{"compound": "V_O in amorphous In-Ga-Zn-O (In:Ga:Zn = 2:3:1 at. ratio)", "system": "number of atoms: 174, sample index: 1", "method": "DD-PBE0 + transition-state theory with r2SCAN prefactors", "remark": "a learned potential made the glass; not checked against measurements", "common logarithm of the defect's diffusion coefficient in cm² s⁻¹, charge state +2, 100 °C": -23.4, "common logarithm of the defect's diffusion coefficient in cm² s⁻¹, charge state +2, 200 °C": -18.6, "common logarithm of the defect's diffusion coefficient in cm² s⁻¹, charge state +2, 300 °C": -15.6, "common logarithm of the defect's diffusion coefficient in cm² s⁻¹, charge state +2, 400 °C": -13.5}
{"compound": "V_O in amorphous In-Ga-O (In:Ga = 2:1 at. ratio)", "system": "number of atoms: 180, sample index: 6", "method": "HSE06 (relaxed in HSE06) + transition-state theory with r2SCAN prefactors", "remark": "a learned potential made the glass; not checked against measurements; corrected for the glass's own relaxation", "common logarithm of the defect's diffusion coefficient in cm² s⁻¹, charge state +2, 100 °C": -22.6, "common logarithm of the defect's diffusion coefficient in cm² s⁻¹, charge state +2, 200 °C": -18.1, "common logarithm of the defect's diffusion coefficient in cm² s⁻¹, charge state +2, 300 °C": -15.1, "common logarithm of the defect's diffusion coefficient in cm² s⁻¹, charge state +2, 400 °C": -13.1}